Task: estimate the r2SCAN result for Ho1 Li1 Se2 in No. 166.
Answer: crystallographic density D_x 5.98 g/cc and energy above the lowest-energy combination of other phases -56 meV per atom

Task: estimate the r2SCAN result for Am1 P2 Ru2 in No. 139.
Answer: crystallographic density D_x 9.93 g/cc, energy above the lowest-energy combination of other phases -118 meV per atom, atomization energy per atom 5.35 eV/atom and Fermi-level density of states 0.46 per eV per atom

Task: estimate the r²SCAN+rVV10 result for Cu1 F4 H2 in No. 14.
Answer: crystallographic density D_x 3.69 g/cc, energy above the lowest-energy combination of other phases 24 meV per atom and atomization energy per atom 3.49 eV/atom

Q: What does r²SCAN+rVV10 give for Br4 Se1 W1 in No. 79?
A: The crystallographic density D_x is 5.15 g/cc, the energy above the lowest-energy combination of other phases is 29 meV per atom and the atomization energy per atom is 3.33 eV/atom.